## GaInN2 (Pna21), carriers: electrons
HSE06 with spin-orbit coupling where it matters, at 300 K results
density-of-states mass of the electrons in HSE06: 0.14 mₑ

## AlGa7Sb8 (F-43m)
HSE06 with spin-orbit coupling where it matters, at 300 K results
density-of-states mass of the electrons in HSE06: 0.06 mₑ